Computed values

We ran HSE06 on the (010) surface plane of ScTaO$_4$ (P-1, triclinic) (film 10.2 angstroms in thickness) and found that its conduction band minimum below the vacuum level is 1.17 eV.
When the (11-20) surface plane of AuYS$_2$ (P3m1, trigonal) (film 11.0 angstroms in thickness) is calculated with revPBE, the conduction band minimum below the vacuum level is 3.25 eV.
We ran LDA on the (11-20) surface plane of h-BN-type MgO (film 8.8 angstroms in thickness) and found that its conduction band minimum below the vacuum level is 2.37 eV. In experiments on MgO (rocksalt, Fm-3m), the electron affinity is 0.85 eV (300 K).
We ran PBE0@PBE on the (110) surface plane of cubic GaN (film 6.4 angstroms in thickness) and found that its conduction band minimum below the vacuum level is 3.69 eV. As measured, GaN (wurtzite, P63mc) has an electron affinity of 4.1 eV (298 K).
When a nanosheet of ordered W$_{0.5}$Mo$_{0.5}$Se$_{1.5}$Te$_{0.5}$ (Pmn2$_1$, orthorhombic) (number of layers: 1) is calculated with r2SCAN+rVV10 (remark: doubtful), the conduction band minimum below the vacuum level is 4.03 eV.
We ran PBE on the (11-20) surface plane of CaGaGeH (P3m1, trigonal) (film 10.4 angstroms in thickness) and found that its conduction band minimum below the vacuum level is 3.63 eV.
We ran HSE06 on the (110) surface plane of chalcopyrite CdSnAs$_2$ (film 4.3 angstroms in thickness) and found that its conduction band minimum below the vacuum level is 3.97 eV. Measurements on CdSnAs2 (I-42d) find an electron affinity of 4.9 eV.
We ran PBEsol on the (11-20) surface plane of ordered Cd$_{0.5}$Zn$_{0.5}$O (P3m1, trigonal) (film 10.1 angstroms in thickness) and found that its conduction band minimum below the vacuum level is 5.13 eV.
When the (100) surface of NaMgF3 (Pnma) (11.0 Å film) is calculated with PBE, the conduction band minimum below the vacuum level is 1.87 eV.
We ran PBE on the (100) surface plane of HfO$_2$ (P4$_2$/nmc, tetragonal) (film 10.7 angstroms in thickness) and found that its conduction band minimum below the vacuum level is 1.91 eV. In experiments on HfO2 (phase not stated), the electron affinity is 2.7 eV.
When a nanosheet of NaNbCl$_6$ (P2$_1$/c, monoclinic) (2-layer slab) is calculated with HSE06@PBE, the conduction band minimum below the vacuum level is 4.68 eV.
We ran PBEsol on a nanosheet of BiSb$_3$Te$_6$ and found that its conduction band minimum below the vacuum level is 4.35 eV.